{"compound": "MoBe4", "space_group": "I4/mmm", "system": "(103) surface", "method": "r2SCAN", "specific surface energy [J m⁻²]": 2.94}
{"compound": "octasulfur monoxide", "space_group": "Pca21, #29", "system": "(201)-oriented surface", "method": "r²SCAN+rVV10", "specific surface energy [J m⁻²]": 0.15}
{"compound": "Fe5CoGa2", "space_group": "P-4m2, #115", "system": "(112)-oriented surface", "method": "r2SCAN", "specific surface energy [J m⁻²]": 1.90}
{"compound": "Li2PbGeS4", "space_group": "I-42m", "system": "(101) surface", "method": "r²SCAN+rVV10", "specific surface energy [J m⁻²]": 0.48}
{"compound": "Ac2BiO2", "space_group": "I4/mmm, #139", "system": "(101)-oriented surface", "method": "r2SCAN", "specific surface energy [J m⁻²]": 0.65}
{"compound": "Ba7Sr8CuO16", "space_group": "C2/m", "system": "(100) surface", "method": "r2SCAN", "specific surface energy [J m⁻²]": 0.87}
{"compound": "LaIr", "space_group": "P63/mmc, #194", "system": "(10-10)-oriented surface", "method": "r2SCAN", "specific surface energy [J m⁻²]": 1.00}
{"compound": "La7Ru3", "space_group": "Pnma, #62", "system": "(071)-oriented surface", "method": "r²SCAN+rVV10", "specific surface energy [J m⁻²]": 0.96}
{"compound": "Cr3IrN", "space_group": "Pm-3m, #221", "system": "(310)-oriented surface", "method": "r2SCAN", "specific surface energy [J m⁻²]": 2.35}
{"compound": "nickel niobate", "space_group": "P42/mnm, #136", "system": "(110)-oriented surface", "method": "r²SCAN+U+rVV10", "specific surface energy [J m⁻²]": 1.26}
{"compound": "Ta3O6N", "space_group": "Cm", "system": "(20-1) surface", "method": "r2SCAN", "remark": "may be polar", "specific surface energy [J m⁻²]": 1.36}
{"compound": "Ca2CoRu3B4", "space_group": "C2, #5", "system": "(22-1)-oriented surface, without spin polarization", "method": "r2SCAN", "specific surface energy [J m⁻²]": 1.66}
{"compound": "CuMg2InSe4", "space_group": "Cm, #8", "system": "(010)-oriented surface", "method": "r2SCAN", "specific surface energy [J m⁻²]": 0.45}
{"compound": "SrAg9Zn2", "space_group": "I41/amd, #141", "system": "(110)-oriented surface", "method": "PBEsol", "specific surface energy [J m⁻²]": 0.97}
{"compound": "YZr2Sn", "space_group": "Cmcm", "system": "(010) surface", "method": "r2SCAN", "specific surface energy [J m⁻²]": 0.80}
{"compound": "YIrCd2", "space_group": "Cmcm", "system": "(112) surface", "method": "r2SCAN", "specific surface energy [J m⁻²]": 1.09}
{"compound": "Ho3TaO7", "space_group": "C2221", "system": "(011) surface", "method": "r2SCAN", "specific surface energy [J m⁻²]": 0.97}
{"compound": "B2 LaMg", "space_group": "Pm-3m", "system": "(210) surface", "method": "r2SCAN", "specific surface energy [J m⁻²]": 0.93}
{"compound": "Zr7Pt10", "space_group": "Cmce, #64", "system": "(110)-oriented surface", "method": "r2SCAN", "specific surface energy [J m⁻²]": 1.90}
{"compound": "Fe5Ni3", "space_group": "Cmmm, #65", "system": "(010)-oriented surface", "method": "RPBE", "specific surface energy [J m⁻²]": 2.04}
{"compound": "C14 Ti2Ni3Si", "system": "(11-22)-oriented surface, without spin polarization", "method": "PBEsol", "specific surface energy [J m⁻²]": 2.47}
{"compound": "TiMo7", "space_group": "P4/mmm, #123", "system": "(111)-oriented surface", "method": "r2SCAN", "specific surface energy [J m⁻²]": 3.26}
{"compound": "La12Y11AlO24(O2)12", "space_group": "Cm, #8", "system": "(100)-oriented surface", "method": "r2SCAN", "specific surface energy [J m⁻²]": 0.94}
{"compound": "LiAgSiF6", "space_group": "P-31c, #163", "system": "(11-24)-oriented surface", "method": "r²SCAN+rVV10", "specific surface energy [J m⁻²]": 0.48}
{"compound": "N6S5", "space_group": "C2/c", "system": "(130) surface", "method": "r²SCAN+rVV10", "specific surface energy [J m⁻²]": 0.18}
{"compound": "Rb2TiO3", "space_group": "Cmcm", "system": "(111) surface", "method": "r²SCAN+rVV10", "specific surface energy [J m⁻²]": 0.60}
{"compound": "Ti2VO5", "space_group": "Cmcm, #63", "system": "(110)-oriented surface", "method": "r2SCAN", "specific surface energy [J m⁻²]": 0.90}
{"compound": "Zr6CuO", "space_group": "P-1, #2", "system": "(010)-oriented surface", "method": "r²SCAN+rVV10", "specific surface energy [J m⁻²]": 1.91}
{"compound": "ThCr2Si2-type LaCo2Si2", "space_group": "I4/mmm", "system": "(001) surface", "method": "r2SCAN", "specific surface energy [J m⁻²]": 1.42}
{"compound": "Cd2SnSiP4", "space_group": "I-4", "system": "(101) surface", "method": "r2SCAN", "specific surface energy [J m⁻²]": 0.83}
{"compound": "Li2AuSn", "space_group": "F-43m, #216", "system": "(110)-oriented surface", "method": "r2SCAN", "specific surface energy [J m⁻²]": 0.75}
{"compound": "ordered CsSe0.5S0.5", "space_group": "P21/c, #14", "system": "(10-2)-oriented surface", "method": "r2SCAN", "specific surface energy [J m⁻²]": 0.08}